Computed values

With HSE, we obtain for PNH2I4 [P1] a theoretical Eg (direct) of 2.49 eV.